formula	space group	system	functional	surface energy γ [J m⁻²]
orthorhombic TiNiSi2(100) surface	Pmn2_1	9.5 Å film	PBEsol	1.60
monoclinic NaOH(010) surface	-	15.2 Å film	PBEsol	0.40